Simulation summary

Calculations on a two-dimensional (2D) nanosheet of Zr2NbTe6 (C2/m, no. 12) (1-layer slab) with r²SCAN+D3(BJ) yield a calculated Eg of 0.0 eV.
With rev-vdW-DF2, we obtain for the (110) surface of Mg4Rh5Zn (P4/mmm) (4.3 Å film) a calculated Eg of 0.0 eV.
With PET-OMat-S (machine-learned potential), we obtain for CaPt2AlSi (P4/nmm, no. 129) a bulk elastic modulus of 113 GPa.
Calculations on SrSbS2I (P21/m, no. 11) with TASK yield a harmonic mean of the directional hole effective masses of 0.762 m₀.
With GGA-PBEsol, we obtain for Na2Li2ZrSO3 (Cm, no. 8) a volume of 13 Å^3/atom.
With DFT-LDA, we obtain for La2AgIn3 (P3m1) (remark: doubtful: it includes the strain energy of another functional's geometry) a ΔEf of -0.5 eV/atom.
With DFT-LDA, we obtain for tungstic oxide (P-421m, no. 113) a calculated largest energy gap near the Fermi level of 1.081 eV and a calculated energy of the lowest unoccupied state relative to the highest occupied state of 1.081 eV. In the lab, WO3 (phase not stated) shows a band gap of 2.8 eV (indirect, approximate).
Calculations on Ge substituting for As in Ag2ZnAsS4 (I-4) (1 in 4) with DFT-LDA (remark: doubtful: the cells may differ in a second way, such as a distortion that only some of them made, so their differences needn't come from the stated change) yield an electronic DOS in a window of about ±0.4 eV centered on the Fermi energy of 0.185 states/eV per atom.
Calculations on C substituting for O (site 1 of 2) in ZnTa2O6 (P42/mnm) (4.17% C) with GGA-PBEsol (remark: doubtful: two programs disagree under PBEsol) yield a maximum atom-resolved spin moment of 0.938 μ_B.
With r²SCAN+rVV10, we obtain for TaCo4Ga3(100) (I4/mmm, no. 139) (6.1 Å thick) a surface formation energy of 2.3 J/m².
Calculations on MoWCoNi2Si4 (Cm, no. 8) with r²SCAN yield an electronic DOS in a window of about ±0.4 eV centered on the Fermi energy of 0.461 states/eV per atom, an isotropic shear modulus μ (Hill approximation) of 74.87 GPa, a Young's modulus (Voigt–Reuss–Hill average) of 199.1 GPa, an energy relative to the composition-weighted average of W2CoNi2Si4 and Mo2CoNi2Si4 in their Imm2 forms of 0.621 meV per atom, a Poisson's ratio (Voigt–Reuss–Hill average) of 0.330 and a longitudinal wave speed cL in a polycrystal of 6.247 km s⁻¹.
With mBEEF, we obtain for Nb_Sc (site 1 of 2) in Sc4InSnC2 (P-6m2, no. 187) (1/16 substitution) an electronic DOS in a window of about ±0.4 eV centered on the Fermi energy of 0.389 states/eV per atom.
With MACE-MPA-0 (machine-learned potential), we obtain for ordered Ba0.5Ca0.5AuIn (C2/m, no. 12) a volume of 28 Å^3/atom.
Calculations on v_Co^0 in Fe3Co (I4/mmm, no. 139) (Fe-rich environment, 32 atoms per supercell) with r²SCAN+rVV10 yield an E_form of 2.4 eV.
With HSE, we obtain for Co_Pd^0 in Sc3Co2Pd (P4/mmm, no. 123) (relative to the pure elements, supercell of 24 atoms) (remark: doubtful: it includes the strain energy of another functional's geometry) an E_form of 1.3 eV.
Calculations on LaBiO2Te (P21/m, no. 11) with r²SCAN yield a harmonic mean of the directional hole effective masses of 0.510 m₀.
With DFT-LDA, we obtain for ScAgZnAl(110) (F-43m, no. 216) (9.1 Å thick) an electronic DOS in a window of about ±0.2 eV centered on the Fermi energy of 0.499 states/eV per atom.
With rMS-RPBEl, we obtain for Zr3Se (I-4, no. 82) an electronic DOS in a window of about ±0.4 eV centered on the Fermi energy of 0.788 states/eV per atom.
Calculations on FePtCu(010) (Imm2, no. 44) (9.1 Å thick) with HSE yield an electronic DOS in a window of about ±0.2 eV centered on the Fermi energy of 0.327 states/eV per atom, a spin polarization around the Fermi energy of -27.99 % and a maximum atom-resolved spin moment of 3.542 μ_B.
Calculations on Hf4BiAsP2(11-20) (P-6m2, no. 187) (3.7 Å thick) with HISS (remark: doubtful: it includes the strain energy of another functional's geometry) yield a surface formation energy of 1.2 J/m².
With PBE0@PBE, we obtain for dilithium metasilicate(110) (Cmc21, no. 36) (14.0 Å thick) a calculated Eg of 6.6 eV.
Calculations on Ge substituting for Sb in SbAt3 (R-3) (25% Ge) with rVV10 yield a calculated largest energy gap near the Fermi level of 1.310 eV and a calculated energy of the lowest unoccupied state relative to the highest occupied state of 0.000 eV.
With MS0, we obtain for Cl_i^0 in lead dichloride (Fm-3m, no. 225) (Pb-rich environment, 24 atoms per supercell) (remark: doubtful: it includes the strain energy of another functional's geometry) an E_form of 2.6 eV.
With DFT-LDA, we obtain for Cl_Te in kotulskite (palladium monotelluride) (1/16 substitution) (remark: doubtful: it includes the strain energy of another functional's geometry) an energy of substitution of 0.1 eV.